{"formula": "α-cristobalite SiO2(101) surface with 4.9 single silanol groups per nm²", "case": "band of the Si-O stretch of OH bonded to Si (mixed with the bend of OH bonded to Si; motion of the slab's own bonds; 6 modes per cell) at the reacting site before the step O-H* + SiMe2(NMe2)2 → O-SiMe(NMe2)2* + CH4, cell area 1.6 nm²", "xc": "PBEsol", "avg. bond length (stretching bonds) [Å]": 1.641}
{"formula": "ligand detachment step Mo(CH3C(O)CHC(CH2)O)(CH3COCHCOCH3)* → Mo(CH3COCHCOCH3)* + CH3C(O)CHC(CH2)O* on Mo(111)", "case": "acac: acetylacetonate", "xc": "harmonic transition-state theory on RPBE//rev-vdW-DF2", "remark": "close to its periodic image, so may depend on the cell's size; the barrier may be far too high, as the path may not begin at the reactant's lowest pose", "base-10 logarithm of the forward reaction rate constant in s⁻¹ at 200 °C": 7.0, "base-10 logarithm of the forward reaction rate constant in s⁻¹ at 300 °C": 8.1, "base-10 logarithm of the forward reaction rate constant in s⁻¹ at 400 °C": 8.9, "log₁₀(k_−1/s⁻¹), reverse step, per site with θ = 1 for each reacting adsorbate, T = 300 °C": 5.6}
{"formula": "HfSiO4 in the amorphous state", "case": "reaction Hf-O + CH3OH → Hf-OCH3 + H-O of one molecule with one Hf-O bond, for one reaction site picked to give a low-energy transition state, where O joining 1 Si and 1 Hf at 142° is displaced from Hf bonded to 6 O, breaking a 1.98 Å bond", "xc": "r²SCAN+rVV10", "remark": "a learned potential made the glass; other bonds change too; the attacked bond doesn't fully break; a higher saddle may lie on the way", "ZPE correction to the barrier measured from the separated reactants (free gas and empty glass) [eV]": 0.00}
{"formula": "gaseous CoCl2", "case": "name: cobalt dichloride", "xc": "binary-encounter-Bethe (BEB) theory on Hartree-Fock orbitals with an ωB97M-V threshold", "remark": "not checked against measurements", "total electron impact ionisation cross-section at 12 eV [Å²]": 0.0342, "total electron impact ionisation cross-section at 15 eV [Å²]": 1.08}
{"formula": "a-InGaZnO (In:Ga:Zn = 2:3:1)", "case": "O atom (neighbours Ga at 1.81 Å (which has 4 O), Ga at 1.87 Å (4 O), Zn at 1.92 Å (4 O); 2.65 Å from the defect) at an O vacancy (charge 0; the missing O was bonded to 1 In, 2 Ga and 1 Zn; nearest metals In at 1.6 Å, Ga at 1.7 Å, Ga at 2.3 Å, Zn at 2.8 Å and Ga at 3.4 Å)", "xc": "HSE06 on r²SCAN geometries", "remark": "such values missed their lab check; a learned potential made the glass", "electric quadrupole coupling constant C_Q of the O-17 nucleus [MHz]": 5.41, "EFG asymmetry parameter η": 0.76}
{"formula": "a-InGaZnO (In:Ga:Zn = 1:3:6)", "case": "O atom (bonded to 2 Ga and 2 Zn; 2.95 Å from the defect) at interstitial H (charge +1; as a hydroxyl; nearest metals Zn at 2.5 Å, Ga at 2.7 Å, In at 2.8 Å, Zn at 3.0 Å and Zn at 3.1 Å)", "xc": "LAK on r²SCAN geometries", "remark": "such values missed their lab check; a learned potential made the glass; the sign means little, as η is near 1", "electric quadrupole coupling constant C_Q of the O-17 nucleus [MHz]": -3.28}
{"formula": "B–N bond rupture of B(NH2)2–NHB(NH2)2, a boron nitride cluster model, by water-solvated HF", "case": "3 additional explicit H₂O, etchant at 1 mol L⁻¹, associative reaction path", "xc": "PBE0-D3(BJ)/SMD//B3LYP-D4", "remark": "this method missed its lab check; the change with temperature is unreliable; probably overstates the barrier, as another protonated group would leave first", "decadic logarithm of the Eyring–Polanyi rate per bond in s⁻¹ at 80 °C with etchant at 1 mol dm⁻³": 5.5}
{"formula": "O vacancy with added 2 H near the interface of amorphous Al2O3 on SnO(001)", "case": "1.1 angstroms inside the Al2O3 (amorphous) from interface 1", "xc": "r²SCAN+rVV10", "remark": "one site in one model; shallow levels aren't counted", "charge state stable throughout the band gap of SnO [e]": 0.00}
{"formula": "hexagonal lanthanum sesquioxide", "sg": "P-3m1, no. 164", "case": "La vacancy next to Al on the La site (V_La–Al_La), charge state -3, C1 symmetry, close to Cs", "xc": "PBEsol at r²SCAN's lattice", "average distance between the defect Al atom and 4 neighboring O atoms [Å]": 1.815}
{"formula": "amorphous Al2O3 with a surface fluorine density of 7.2 nm⁻²", "case": "intact adsorbed SiHMe3, areal coverage of 0.90 per square nanometer", "xc": "r²SCAN on r²SCAN+rVV10 geometries", "remark": "one small patch, and a learned potential made the glass; the surface is metastable, as it has a lower form", "adsorbate-induced vacuum level shift relative to the adsorbate-free surface [eV]": -0.93}
{"formula": "SiI2N(CH3)2* → N(CH3)2* + SiI2* on the Mo/Si-terminated tetragonal MoSi2(110) surface", "xc": "rev-vdW-DF2", "remark": "not checked against measurements; an adsorbate has partly split", "reaction energy with each species adsorbed separately [eV]": 0.42}
{"formula": "gaseous Si(nPr)", "case": "name: propylsilicon", "xc": "G0W0@ωB97X-D3(BJ)//ωB97X-D3(BJ)", "remark": "not checked against measurements", "ionisation energy of occupied level 13, counted from the highest, degenerate levels grouped [eV]": 25.0}